First-principles data

bulk InSb (F-43m) in which 6.25% of the antimony sites are occupied by sulfur (impurity density 9.0×10²⁰ cm⁻³), periodic array of neutral dopants, at the undoped r2SCAN+rVV10 lattice, no spin-orbit coupling / r²SCAN (remark: not checked against measurements) / number of free electrons per dopant atom: 1
β-ZrF4(100) with one added ZrF4 unit, reaction Zr(CH3CN)* + CH3CN(g) → Zr(CH3CN)2* at the added Zr atom (originally bonded to 6 F), 1.54 nm² cell / rev-vdW-DF2//r2SCAN+rVV10 (remark: not checked against measurements) / ligand-uptake reaction energy: -0.96 eV
Os [P6_3/mmc], C bound to a monovacancy, C next to 5 Os, including the vacancy's formation, C taken from CH4 with release of H2 / RPBE on rescaled r2SCAN geometries (remark: not checked against measurements) / dissolution energy neglecting zero-point vibrations: 5.80 eV / solution energy including r2SCAN zero-point energy: 5.26 eV
charge-compensated Pr-doped tetragonal Hf0.5Zr0.5O2 (P42/nmc) with Pr on 6.25% of cation sites and vacancies on 1.56% of O sites, stress-free, one quasi-random Hf15Zr15Pr2O63 cell / GGA-PBEsol (remark: not checked against measurements; the tetragonal cell is distorted, and is tetragonal only on average) / one third of the trace of the optical dielectric tensor: 5.31
HCOOH* → COOH* + H* on Cp-precovered Ir(111) (1.9 Cp/nm²), 1.61 nm² cell / harmonic transition-state theory on r2SCAN+rVV10//rev-vdW-DF2 (remark: the same calculation in rev-vdW-DF2 missed its lab check on clean surfaces' barriers; the layer has a lower arrangement that the search missed; any barrier to entering the layer is left out) / log10 of the unblocked reaction probability per gas-surface encounter at 300 °C (no blocking by the layer): -0.6
2H-MoTe2 (P63/mmc) with Sn on 4.17% of the Mo sites (5.4×10²⁰ cm⁻³), bulk layered crystal, periodic array of neutral dopants, at the undoped r2SCAN+rVV10 lattice, no spin-orbit coupling / TASK on r2SCAN+rVV10 geometries (remark: not checked against measurements) / shift on doping of the fourth-lowest level into which the conduction band edge splits (majority spin): 0.243 eV / spectral weight of the fourth-lowest level into which the conduction band edge splits (majority spin): 21 % / shift on doping of the fifth-lowest level into which the conduction band edge splits (majority spin): 0.303 eV / spectral weight of the fifth-lowest level into which the conduction band edge splits (majority spin): 7 %
α-Al2O3, F–Ca complex (F_O–Ca_Al), charge +1, spin 1/2, about C1 symmetry, nucleus: Ca with 5 O at 2.07 to 2.30 Å and 1 F at 2.10 Å, part of the defect, 4.06 Å from the atom with the most spin / PBEsol on HSE06 geometries (remark: the isotropic part lacks core polarization) / ⁴³Ca Fermi contact coupling: -6.81 MHz / anisotropic ⁴³Ca hyperfine constant b (A∥ = a + 2b): -4.10 MHz
CH3OH* → CH3O* + H* on Cp-precovered Mo(321) (2.4 Cp/nm²), 1.67 nm² cell / RPBE//rev-vdW-DF2 (remark: the layer has a lower arrangement that the search missed; the reactant is unbound in this method, so this means little) / E_a from the adsorbed reactant: 0.41 eV
second intermediate in the aqueous cleavage of the Sn-O bond of Sn(OH)3-OZn(OH)(H2O)2 (a cluster model of an oxide of In, Ga, Zn or Sn, such as IGZO or ITO) by H2O2 (keeping its O-O bond), 3 further explicit waters, etchant at 1 mol/L, a path on which the metal first binds the new group; at this point: with the bond whole and a new group other than water on the metal / ωB97M-V/SMD//B3LYP-D4 / Sn-O Wiberg bond order (bond to the leaving group): 0.42 / q_IAO(leaving O): -0.99 e
monoclinic ZrO2, Y–Ge complex (Y_Zr–Ge_Zr), charge 0, spin 1/2, about C1 symmetry, nucleus: Zr with 7 O at 2.07 to 2.21 Å, 2.18 Å from the atom with the most spin / HSE (remark: a lower, rearranged state exists; the isotropic part is numerically unsure by about 3 MHz; the isotropic part lacks core polarization) / zirconium-91 principal hyperfine coupling (smallest in magnitude): 5.45 MHz / ⁹¹Zr principal hyperfine coupling constant of intermediate magnitude: 5.98 MHz / largest-magnitude principal value of the ⁹¹Zr hyperfine tensor: 6.69 MHz
4H-SiC [P6_3mc], vacancy–S complex (V_Si–S_C), on the hexagonal site of C and the quasi-cubic site of Si, net spin 2 μB at charge 0 and 1 μB at charge -1 / DD-r2SCAN (remark: the spin is unsure; such values missed their lab check) / vertical photoluminescence energy for electron capture at charge 0: 1.10 eV / vertical photoionization energy for electron emission from charge state -1: 1.86 eV / vertical optical emission energy, defect to valence band, charge -1 before capture: 1.64 eV / vertical photoionisation energy for hole release from charge state 0: 2.40 eV
GaN(10-10) whose top Ga and N atoms carry one OH and one H respectively, after Cl has displaced 1.0 OH per nm², 0.99 nm² cell / RPBE//r2SCAN+rVV10 / ΔV_vac relative to the unmodified surface, referenced to the bulk-like potential in the slab interior: 0.26 eV
the aqueous oxidation of the Si-Si bond of SiH(SiH3)F-SiH3 (a cluster model of silicon) by H2O2 with HCl, 3 further explicit waters, etchant at 1 mol/L, its parts already together, multistep oxidation / PBE0-D3(BJ)/SMD//B3LYP-D4 (remark: this method missed its lab check) / G_rel of the reactant complex (RC) at 25 °C, with the infinitely separated reactants set to zero: 11.5 kJ/mol / ΔG_IM relative to the sum of the isolated reactants (adduct intermediate, T = 25 °C): 64.5 kJ/mol / Gibbs energy of the second transition state relative to the separated reactants (2 Si-O bonds form, Si-Si breaks, O-O breaks and H transfer, 25 °C): 89.6 kJ/mol / G(product complex) − G(separated reactants) at 25 °C: -485.6 kJ/mol
amorphous In-Ga oxide (In:Ga = 1:5), Ga atom (bonded to 5 O; 3.76 Å from the defect) at an O vacancy holding one H (charge -1; as H on metal; the missing O was bonded to 3 Ga; nearest metals Ga at 1.7 Å, Ga at 1.8 Å, Ga at 2.2 Å, In at 3.2 Å and Ga at 3.4 Å) / r²SCAN (remark: such values missed their lab check; a learned potential made the glass; metals trap two of the electrons, and in HSE06 such forms are almost never as stable as charge +1) / ⁷¹Ga NMR quadrupolar coupling parameter C_Q: -18.8 MHz / η_Q: 0.49
AlN, W substitutional on Al, charge +1, spin 1, about C3v symmetry, nucleus: W with 5 N at 1.97 to 2.72 Å, part of the defect and with the most spin / HSE (remark: transition-metal guests' couplings missed their lab check; the orbital term is left out, and may be large; the isotropic part lacks core polarization; in a test radical the isotropic part was over 25% off the all-electron value) / anisotropic ¹⁸³W hyperfine coupling constant b (A∥ = a + 2b): 10.7 MHz
α-AlF3(01-12) at its sixfold site, reaction Al* + 3 F* + 2 N2H4(g) → Al vacancy + AlF3(N2H4)2(g) at a top Al atom (originally bonded to 6 F), 1.92 nm² cell / r2SCAN+rVV10 (remark: not checked against measurements) / overall reaction energy per atom removed: 2.73 eV
a shorted capacitor of tetragonal (P4mm) BaTiO3 (001) between Pt(001) electrodes, 17 cation planes thick, ending in TiO2, fcc Pt strained to fit the film, abrupt single-domain model, with Al in place of all the outermost cations at its top interface, polarized toward the top interface / TASK on r2SCAN+rVV10 geometries (remark: not checked against measurements; carriers spilled into the film in r2SCAN+rVV10, so barriers and fields reflect a pinned band edge, not the interface; carriers spilled into the film in r2SCAN+rVV10, so barriers and fields reflect a pinned band edge, not the interface in the reference capacitor) / ΔΦ_Bn (top interface, vs. stoichiometric interface): 0.07 eV
transition state for the gas-phase protolysis reaction RhCl3 + PH3 → Rh(PH2)Cl2 + HCl, singlet path / ωB97X-D3(BJ) / absolute frequency of the imaginary mode: 969 cm⁻¹ / Hirshfeld charge of the first reactant fragment: -0.22 e
Co(CH2CHCH2)(CO)3 on the Co/Si-terminated (100) surface of CoSi at an initial H coverage of 15.4 atoms nm⁻², 1.56 nm² cell / r2SCAN+rVV10//rev-vdW-DF2 (remark: the same calculation in rev-vdW-DF2 missed its lab check on clean surfaces; an adsorbed state may be short-lived; the energy of spin polarization is rev-vdW-DF2's; the slab's lower magnetic state isn't used) / E_ads − E_ads(clean surface), positive if weaker: 1.36 eV
amorphous ternary oxide containing indium and zinc in a mole ratio of 1 to 2, O atom (neighbours Zn at 1.94 Å (which has 4 O), Zn at 2.03 Å (5 O), In at 2.11 Å (5 O), Zn at 2.11 Å (3 O); 2.76 Å from the defect) at interstitial H (charge -1; as H on metal; nearest metals Zn at 1.6 Å, Zn at 1.9 Å, In at 2.2 Å, Zn at 3.0 Å and In at 3.4 Å) / r²SCAN (remark: such values missed their lab check; a learned potential made the glass; usually not the lowest form at this charge; the sign means little, as η is near 1) / C_Q(¹⁷O): -2.74 MHz / η_Q: 0.91
monoclinic HfO2, W–Si complex (W_Hf–Si_Hf), charge +1, spin 1/2, about C1 symmetry, nucleus: Si with 4 O at 1.64 to 1.71 Å, part of the defect, 3.82 Å from the atom with the most spin / HSE (remark: the isotropic part lacks core polarization) / eigenvalue of A(²⁹Si) closest to zero: -0.20 MHz / ²⁹Si principal hyperfine coupling constant (intermediate in magnitude): -0.21 MHz / largest-magnitude principal value of the ²⁹Si hyperfine tensor: -1.08 MHz
antipolar orthorhombic (Pbca) Hf0.5Zr0.5O2 with Gd on 6.25% of the cation sites and compensating vacancies on 1.56% of the O sites, clamped to the polar phase's (001) plane at +2% biaxial strain, in its own lowest orientation, one quasi-random Hf15Zr15Gd2O63 cell / r²SCAN (remark: not checked against measurements; 4f levels left out) / calculated band gap E_g (counting any defect levels): 4.07 eV
polar orthorhombic (Pca21) HfO2 with Be on 3.12% of the cation sites and compensating vacancies on 1.56% of the O sites, clamped to the polar phase's (111) plane at -2% biaxial strain, in its own lowest orientation, one quasi-random Hf31BeO63 cell / GGA-PBEsol (remark: not checked against measurements) / ΔE relative to the polar Pca2_1 film: 0.0 meV per formula unit
[Bi(C6H4O2)2]- in aqueous media, distorted seesaw, singlet, ligand bound by 4 phenolic O; ligand, in any protonation state: catecholate / B3LYP-D4/C-PCM with no outer waters / highest ν_harm: 3190 cm⁻¹
melt-quenched amorphous InGaZnO4 (quench rate 3 K/ps), O atom (bonded to 1 In and 2 Ga; 2.95 Å from the defect) at an O vacancy (charge +2; the missing O was bonded to 2 In and 1 Ga; nearest metals Ga at 2.3 Å, In at 2.5 Å, Zn at 2.6 Å, In at 2.9 Å and Zn at 3.2 Å) / HSE06 on r2SCAN geometries (remark: such values missed their lab check; a learned potential made the glass; includes a lasting rearrangement of the glass) / C_Q(¹⁷O): 5.30 MHz
elementary reaction MoF5(ads) + SiI3(ads) → MoF4(ads) + SiFI3(ads) on Si-terminated hex-MoSi2(10-11) / RPBE//rev-vdW-DF2 (remark: this method puts whole depositions too far uphill; the surface itself rearranges; an adsorbate has partly split) / reaction energy with each species adsorbed separately: -0.22 eV
HfO2:Al (Pca2₁, 12.5% cation-site substitution, 3.12% of O sites vacant for charge balance), clamped to the polar phase's (001) plane at 0% biaxial strain, in its own lowest orientation, one quasi-random Hf28Al4O62 cell / GGA-PBEsol (remark: not checked against measurements; a more distorted form of the stress-free polar phase is lower) / ΔE relative to the polar Pca2_1 film: 0.0 meV per formula unit
amorphous ternary oxide containing gallium and zinc in a mole ratio of 1 to 1, Ga atom (bonded to 5 O; 2.83 Å from the defect) at interstitial H (charge -1; as a hydroxyl; nearest metals Ga at 2.4 Å, Zn at 2.5 Å, Zn at 2.5 Å, Ga at 2.8 Å and Ga at 3.0 Å) / HSE06 on r2SCAN geometries (remark: such values missed their lab check; a learned potential made the glass; metals trap two of the electrons) / ⁷¹Ga NMR quadrupolar coupling parameter C_Q: -15.8 MHz
the gas-phase reaction HfCl4 + Si(OH)3(Si(OH)3) → Hf(Si(OH)3)Cl3 + SiCl(OH)3, second reactant: a molecular model of an oxygen vacancy, which is an Si-Si bond; surface modeled: silica / transition-state theory with Eckart tunneling on ωB97M-V//ωB97X-D3(BJ) (remark: not checked against measurements; the pair has a much lower bound form, so the molecule may stay on the site instead; another of the model's groups binds in the highest saddle, which may lie too low; a lower saddle may exist; the pair may be trapped as a complex) / log₁₀[k_∞(100 °C)/(cm³ molec⁻¹ s⁻¹)]: -23.0 / log₁₀[k_∞(200 °C)/(cm³ molec⁻¹ s⁻¹)]: -21.5 / log₁₀[k_∞(300 °C)/(cm³ molec⁻¹ s⁻¹)]: -20.6 / log₁₀[k_∞(400 °C)/(cm³ molec⁻¹ s⁻¹)]: -19.9
gaseous OsH3, name: osmium trihydride / G0W0@ωB97X-D3(BJ)//ωB97X-D3(BJ) (remark: not checked against measurements) / electron binding energy of occupied level 1, numbered downward from the highest with degenerate levels taken together: 8.3 eV / electron binding energy of occupied level 2, numbered downward from the highest with degenerate levels taken together: 8.8 eV / electron binding energy of occupied level 3, numbered downward from the highest with degenerate levels taken together: 9.5 eV / electron binding energy of occupied level 4, numbered downward from the highest with degenerate levels taken together: 12.1 eV / electron binding energy of occupied level 5, numbered downward from the highest with degenerate levels taken together: 12.8 eV
a shorted capacitor of wurtzite Zn0.67Mg0.33O (0001) between N-ended VN(111) electrodes, 8 cation planes thick, ordered alloy with zigzag chains of the rarer cation, rock-salt VN strained to fit the film, abrupt single-domain model / LDA on r2SCAN+rVV10 geometries (remark: the same calculation in r2SCAN+rVV10 missed its lab check; an electrode reconstructed; a band edge may be pinned at the Fermi level; includes any change in the interface's bonding) / ΔΦ_B for electrons (P away from electrode − P toward electrode): -0.37 eV
amorphous ternary oxide containing indium and gallium in a mole ratio of 1 to 2, O atom (bonded to 3 Ga at 1.90 to 1.93 Å), defect-free, quenched sample 5 / HSE06 on r2SCAN geometries (remark: such values missed their lab check; a learned potential made the glass) / C_Q(¹⁷O): 3.97 MHz